First-principles data

r2SCAN predicts that InAl2P2N [Imm2, No. 44] has a ρ_calc of 3.710 g/cm3, a mean nearest-neighbor separation of 2.098 Å, a unit-cell parameter a of 3.769 Å, a lattice constant b of 11.06 Å, a c of 5.256 Å and an average distance from the N site to its 4 nearest neighbors of 2.068 Å.
MS0 predicts that In2Te [Cmcm, No. 63] (+2% biaxial strain parallel to (100)) has a density of states within about 0.2 eV of the Fermi energy of 0.387 states/eV per atom.